crystal	theory	remark	adsorption energy referenced to the isolated gas-phase atom (negative if bound) [eV]
lone Mo ad-atom on Cu(111)	DFT-PBEsol	the same calculation in r2SCAN+rVV10 missed its lab check on metal adatoms	-2.866